Computed values

* surface reaction RuO(C2H4)F3_ads → RuOF3_ads + C2H4_ads over Ru(0001): harmonic transition-state theory on RPBE//rev-vdW-DF2 (remark: only an estimate, as no saddle converged; further bonds break past the saddle) log10 kf(200 °C) in s⁻¹ 8.6, log10 kf(300 °C) in s⁻¹ 9.4, log10 kf(400 °C) in s⁻¹ 10.0, common logarithm of the rate constant of the back reaction in s⁻¹ per site, at 300 °C and unit coverages 3.7
* MoOF4* + Si* → MoOF3* + SiF* on Mo(110): harmonic transition-state theory on RPBE//rev-vdW-DF2 (remark: the saddle is mainly another motion than the bond's breaking) log10 of the forward reaction rate per site in s⁻¹ at unit coverages and 200 °C 7.9, log10 of the forward reaction rate per site in s⁻¹ at unit coverages and 300 °C 8.8, log10 of the forward reaction rate per site in s⁻¹ at unit coverages and 400 °C 9.4, common logarithm of the rate constant of the back reaction in s⁻¹ per site, at 300 °C and unit coverages -2.8